Relaxed structures from a DFT study of the aqueous equilibrium [MoO(OH)3(H2O)] + HSO4⁻ + H⁺ ⇌ [MoO(SO4)(OH)(H2O)3]; ligand, in any protonation state: sulfate

They can include metastable forms and fragments. Learned potentials proposed many of the starting structures.

A dissolved species (7 H, 1 Mo, 9 O and 1 S atoms, doublet), relaxed in B3LYP-D4 in a continuum of water:
18
pbc="F F F"
Mo 1.067 0.217 0.282
O -0.085 -1.066 1.262
S -1.344 -1.932 0.872
O -1.005 -2.597 -0.4
O -1.543 -2.86 1.967
O -2.44 -0.968 0.706
O 1.108 1.361 1.808
O 2.549 -0.559 0.271
O 0.48 -0.767 -1.572
O -1.013 1.173 -0.155
O 1.65 1.934 -0.829
H 1.465 2.815 -0.455
H -1.741 0.548 0.086
H 0.033 -0.226 -2.245
H -0.116 -1.546 -1.375
H -1.188 1.456 -1.067
H 0.685 1.044 2.624
H 1.439 1.971 -1.78

A dissolved species (5 H, 1 Mo, 8 O and 1 S atoms, doublet), relaxed in B3LYP-D4 in a continuum of water:
15
pbc="F F F"
Mo -0.36 -0.556 -0.367
O -0.355 -1.374 1.497
S -1.105 -0.238 2.276
O -1.254 0.713 1.07
O -2.389 -0.71 2.733
O -0.246 0.321 3.287
O 1.127 -1.624 -0.907
O 1.299 0.892 0.234
O -1.713 -1.209 -1.101
O -0.169 0.768 -2.086
H -0.49 0.421 -2.937
H 1.087 1.828 0.388
H 1.72 -1.276 -1.597
H 0.698 1.177 -2.256
H 2.15 0.867 -0.233

A dissolved species (7 H, 1 Mo, 9 O and 1 S atoms, doublet), relaxed in B3LYP-D4 in a continuum of water:
18
pbc="F F F"
Mo -0.364 -0.745 -0.517
O 1.096 0.446 -1.128
S 2.457 0.907 -0.473
O 3.173 1.615 -1.517
O 3.131 -0.317 -0.021
O 2.062 1.769 0.653
O -0.469 0.94 1.062
O -1.814 0.744 -1.284
O -0.643 -1.693 -1.869
O 0.833 -1.704 0.598
O -1.907 -1.515 0.725
H 1.782 -1.448 0.517
H 0.412 1.392 1.114
H -0.695 0.662 1.964
H -2.659 0.4 -1.622
H -2.031 1.453 -0.654
H -2.698 -0.97 0.886
H -1.664 -1.937 1.569

A dissolved species with 12 outer waters (31 H, 1 Mo, 21 O and 1 S atoms, doublet), relaxed in B3LYP-D4 in a continuum of water:
54
pbc="F F F"
Mo -1.076 -2.109 -0.978
O 0.547 -1.19 -1.78
S 2.052 -1.154 -1.445
O 2.698 -0.459 -2.559
O 2.519 -2.526 -1.266
O 2.164 -0.374 -0.184
O -0.288 -0.878 0.903
O -2.133 -0.266 -1.225
O -1.723 -2.783 -2.371
O 0.054 -3.464 -0.229
O -2.498 -2.622 0.387
H 0.994 -3.439 -0.507
H 0.617 -0.544 0.707
H -0.854 -0.077 1.079
H -1.869 0.27 -2.044
H -2.16 0.358 -0.446
H -3.307 -2.034 0.583
H -2.308 -3.24 1.178
O -1.967 1.176 0.988
H -2.69 1.164 1.654
H -1.507 2.055 1.031
O 3.971 3.529 -0.984
H 3.9 4.143 -1.73
H 4.386 2.71 -1.361
O 4.753 0.081 0.794
H 4.727 0.785 1.459
H 3.813 -0.096 0.576
O -1.946 -4.125 2.401
H -1.22 -3.578 2.804
H -2.664 -4.127 3.053
O 0.066 -2.484 3.133
H -0.062 -1.951 3.932
H -0.05 -1.857 2.381
O 1.541 2.393 -0.456
H 2.409 2.853 -0.58
H 1.767 1.457 -0.269
O 1.104 1.878 -3.159
H 1.18 2.179 -2.223
H 1.669 1.081 -3.173
O -0.518 3.455 0.945
H 0.287 3.105 0.483
H -0.21 3.73 1.822
O -1.449 1.022 -3.374
H -0.511 1.356 -3.31
H -1.991 1.804 -3.557
O 5.006 1.126 -1.797
H 4.252 0.625 -2.169
H 5.079 0.773 -0.88
O -4.6 -1.207 0.886
H -4.44 -0.499 1.553
H -4.867 -0.739 0.079
O -4.062 0.782 2.74
H -4.75 1.455 2.867
H -3.835 0.477 3.633

A dissolved species with 12 outer waters (31 H, 1 Mo, 21 O and 1 S atoms, doublet), relaxed in B3LYP-D4 in a continuum of water:
54
pbc="F F F"
Mo 0.989 0.248 0.385
O 2.358 1.508 -0.408
S 3.406 2.487 0.191
O 4.258 2.899 -0.921
O 4.14 1.763 1.234
O 2.628 3.61 0.752
O 0.317 2.2 1.356
O -0.437 0.978 -1.03
O 1.28 -1.134 -0.527
O 2.097 0.05 1.952
O -0.616 -0.425 1.48
H 2.948 0.544 1.914
H 0.97 2.923 1.234
H -0.589 2.582 1.186
H -0.602 0.439 -1.864
H -0.505 1.947 -1.27
H -1.415 -0.729 0.947
H -0.485 -1.086 2.266
O -0.811 3.531 -1.629
H -0.031 4.149 -1.517
H -1.187 3.715 -2.503
O -1.189 -5.37 -2.052
H -0.809 -5.93 -1.357
H -0.756 -5.668 -2.868
O -0.914 -2.696 -1.591
H -0.044 -2.512 -1.195
H -0.963 -3.671 -1.752
O -2.045 3.328 0.806
H -1.798 3.479 -0.136
H -2.773 2.687 0.779
O -0.884 -0.479 -3.174
H -1.757 -0.286 -3.548
H -0.97 -1.37 -2.755
O -0.326 -2.069 3.403
H -0.83 -2.896 3.193
H 0.631 -2.315 3.378
O 1.282 5.128 -1.21
H 1.919 4.99 -1.95
H 1.722 4.682 -0.454
O -2.594 -1.387 0.045
H -2.051 -1.91 -0.606
H -3.074 -0.727 -0.479
O 2.391 -2.361 3.165
H 2.371 -1.495 2.685
H 2.662 -3.012 2.5
O -3.987 -3.156 1.623
H -3.564 -2.512 1.005
H -4.502 -3.749 1.056
O 3.286 4.456 -3.023
H 2.986 3.87 -3.734
H 3.666 3.855 -2.344
O -1.812 -4.293 2.824
H -1.375 -4.864 2.175
H -2.617 -3.946 2.361
